DFT results

1. alpha-Al2O3, Cl substituting for O neighboring Cl substituting for O, charge +1, spin 1/2, about C1 symmetry, nucleus: Cl with 3 Al at 2.13 to 2.31 Å, part of the defect, 2.79 Å from the atom with the most spin: r2SCAN on HSE06 geometries (remark: this charge is never the stable one; the isotropic part lacks core polarization; in a test radical the isotropic part was over 25% off the all-electron value) isotropic ³⁵Cl hyperfine coupling a 2.08 MHz, axial ³⁵Cl hyperfine coupling b (A∥ = a + 2b) 0.13 MHz